First-principles data

[DFT-PBEsol] CrNbAs2Cl2 (P2/m): formation energy = -0.47 eV/atom
[MACE-MPA-0 (machine-learned potential)] intermetallic Fe8Co7Ni (#123): formation energy = -0.04 eV/atom
[rVV10] GeSb2S4 (#166): formation energy = -0.12 eV/atom
[r2SCAN+D3(BJ)] Sb4S3Te3 (P2/m): formation energy = -0.19 eV/atom
[RPBE] Mo2ZrCN2 (#139) (remark: doubtful: it includes the strain energy of another functional's geometry): formation energy = -0.30 eV/atom
[MACE-MPA-0 (machine-learned potential)] niobium tin carbide NbSnC2 (#115): formation energy = 0.47 eV/atom
[MS2] Rb5Cd2As3 (I4/mmm) (remark: doubtful: it includes the strain energy of another functional's geometry): formation energy = -0.17 eV/atom
[DFT (LDA)] GaAlBN3 (Cmcm) (remark: doubtful: it includes the strain energy of another functional's geometry): formation energy = -0.80 eV/atom
[DFT-PBE] tetragonal WO3 (P4/ncc): formation energy = -2.12 eV/atom [lab value: WO3 (P21/c): formation enthalpy = -2.1839 eV/atom (298 K, yellow form)]
[DFT-r2SCAN] SiO2 (#141) (remark: doubtful: it includes the strain energy of another functional's geometry): formation energy = -2.85 eV/atom [lab value: SiO2 (α-quartz, P3121): formation enthalpy = -217 kcal/mol (298 K)]
[PET-OMAD-S+D3(BJ) (machine-learned potential)] potassium tin phosphide KSnP (#186): formation energy = -0.41 eV/atom
[MACE-MPA-0 (machine-learned potential)] sodium niobium oxide NaNbO2 (#166): formation energy = -2.14 eV/atom
[PET-MAD-S 1.6 (machine-learned potential)] ordered Ga1.5Al1.5N2P (#8): formation energy = -0.79 eV/atom
[PET-OMat-S (machine-learned potential)] Nb3Au (Pm-3n): formation energy = -0.10 eV/atom
[PBE+U] yttrium chromium cobalt oxide YCr3Co4O12 (#204): formation energy = -1.85 eV/atom
[DFT-PBE] Ga3AlO6 (R3): formation energy = -2.09 eV/atom
[MACE-MPA-0 (machine-learned potential)] ordered Ta1.5Nb0.5O5 (#8): formation energy = -2.96 eV/atom
[SevenNet-0 (machine-learned potential)] Ti2NbN3 (C2/m), C2/m order with 44% unlike pairs: formation energy = -1.52 eV/atom
[DFT-PBE] hafnium tungsten silicide Hf4WSi5 (#166) (remark: doubtful: it includes the strain energy of another functional's geometry): formation energy = -0.34 eV/atom
[WC] CdSnSeTe (#160): formation energy = -0.39 eV/atom
[PET-OMAD-S (machine-learned potential)] Cd3PbS4 (Pm-3m): formation energy = -0.50 eV/atom
[DFT-PBEsol] intermetallic Fe2PtMn9 (#123) (remark: doubtful: it includes the strain energy of another functional's geometry): formation energy = 0.00 eV/atom
[rev-vdW-DF2] Pb2SbNbO6 (#25): formation energy = -1.81 eV/atom
[WC] hafnium ruthenium nitride HfRu5N6 (#187) (remark: doubtful: it includes the strain energy of another functional's geometry): formation energy = 0.36 eV/atom
[DFT (LDA)] GeSSe (P3m1): formation energy = -0.24 eV/atom
[DFT-PBE] Ta2NiP2 (P63/mmc): formation energy = -0.57 eV/atom
[DFT-PBEsol] lithium niobium bismuth sulfide Li2NbBiS6 (#148): formation energy = -0.59 eV/atom
[DFT-PBE] PtZnGa2 (P-3m1): formation energy = -0.33 eV/atom
[PET-OMat-S (machine-learned potential)] ordered AsSbS0.5Te2.5, two-dimensional crystal: formation energy = -0.05 eV/atom
[LAK] copper aluminum oxide CuAlO2 (#99) (remark: doubtful: it includes the strain energy of another functional's geometry): formation energy = -1.56 eV/atom
[DFT-r2SCAN] indium gallium arsenide InGa2As3 (#20) (remark: doubtful: it includes the strain energy of another functional's geometry): formation energy = -0.42 eV/atom
[RPBE] vanadium oxide V2O5 (#139): formation energy = -2.06 eV/atom [lab value: V2O5 (Pmmn): formation enthalpy = -1600 kJ/mol (298 K)]